First-principles data

LiCN [Pnma], (110) surface, 10.1 Å film; HSE12 (remark: doubtful: it includes the strain energy of another functional's geometry); surface energy 0.2 J/m²
tetragonal Ag₂RbCsBr₆ [I4̄m2, no. 119]; PBEsol+D3(BJ); density of states within about 0.4 eV of the Fermi level 0.264 states/eV per atom
TiAg2Cu3Al4 [Cm], (010) surface, 4.1 Å film; WC; density of states within about 0.2 eV of the Fermi level 0.592 states/eV per atom
CoSb2-type iridium pernitride, substitutional Pt on the Ir site (Pt(Ir)), 1 in every 12 substituted; PBEsol (remark: doubtful: the cell isn't fully relaxed); computed gap between filled and empty levels 0.000 eV
triclinic Ga₂In₅Te₅Se₂ [P1, no. 1], neutral Se monovacancy (V(Se)) (next to 6 In), periodic cell with 42 atoms; PBEsol; mean outward shift of the defect site's first shell of neighbours -0.303 Å; largest shift of a host atom 0.891 Å
orthorhombic GaBa₂Se [Cmcm, no. 63]; vdW-DF-C09 (remark: doubtful: it includes the strain energy of another functional's geometry); formation energy -1.3 eV per atom
orthorhombic Cu₃PtYLa₃ [Pmm2, no. 25]; PBEsol; bulk modulus 61 GPa
tetragonal Cu₄Ag [I4/mmm, no. 139], substitutional Ni on the Cu site (Ni(Cu)) (next to 12 Cu), 1 in every 20 substituted; MACE-MPA-0 (machine-learned potential); substitution energy 0.1 eV